First-principles data

PET-MAD-S 1.6 (machine-learned potential) run on ZrKCsF6 (P312, No. 149), (10-10)-plane biaxial strain: -1.5% finished: mean atomic volume = 22.8 Å³ per atom